DFT results

We ran r2SCAN+rVV10//rev-vdW-DF2 on SiHN(CH3)2/Mo(321) (remark: the same calculation in rev-vdW-DF2 missed its lab check) and found that its formation energy ΔE_f with respect to gaseous CH4, NH3, SiH4 and H2 is -1.18 eV.
When F occupying the oxygen site in a-InGaZnO4 (nearest neighbors of the original O atom: Ga (1.85 Å), Zn (2.05 Å), In (2.16 Å), In (2.55 Å), E_F = E_C, vs. ½F2 and ½O2) is calculated with r2SCAN (remark: a learned potential made the glass; not checked against measurements; one site in one model), the defect formation energy E^f[X^q] for q = +1 is -1.05 eV.
We ran rev-vdW-DF2 on Ru(CH3C(CH2)CHC(CH2)CH2)(EtCp) adsorbed on Ru(10-15) (remark: this method missed its lab check) and found that its formation energy E_f with respect to solid ruthenium and gaseous CH4 and H2 is 9.29 eV.
When RhCl adsorbed on the Rh(111) surface precovered with 4.0 × 10^14 CO/cm² (supercell area of 1.01 nm²) is calculated with rev-vdW-DF2 (remark: this method missed its lab check on clean surfaces), the formation energy E_f with respect to solid rhodium and gaseous HCl and H2 is 0.08 eV and the change in adsorption energy relative to the clean surface (positive = weaker binding) is -0.15 eV.
When Ir(CH3C(O)CC(CH3)O) adsorbed on Ir(211) is calculated with optB88-vdW//rev-vdW-DF2 (remark: the same calculation in rev-vdW-DF2 missed its lab check), the formation energy (reference phases: Ir(s), CH4(g), H2O(g), H2(g)) is 4.23 eV.